DFT results

crystal  system  method  remark  formation energy at the electrode's Fermi level (against O2 molecules) [eV]  scavenging energy to move this site's O into the electrode (negative if favourable) (on an inner site of the electrode's N, which is pushed towards the interface or into it) [eV]  scavenging energy to move this site's O into the electrode (negative if favourable) (in a vacancy of N that the electrode already has) [eV]  energy to move this site's O to the nearer interface (negative if favourable) [eV]
O vacancy in TiN(001)/m-HfO$_{2}$(010)/TiN(001)  6.9 Å from the electrode's outer plane at interface 2, in the monoclinic HfO2, at a site bonded to 4 Hf, 9.4×10¹³ per cm²  r²SCAN  one site in one model; not checked against measurements  6.68  6.77  2.12  0.81